Computed values

[DFT (PBEsol)] RbO2F2 (C2/m, no. 12): lattice constant a = 6.684 Å, lattice constant b = 4.401 Å, lattice constant c = 6.940 Å, density = 2.529 g/cm³, mean distance to the nearest neighbour = 1.810 Å, β of the conventional cell = 90.02 °
[HSE06 hybrid DFT] FeIr2Rh (I-4m2, no. 119): volume = 13.6 Å³/atom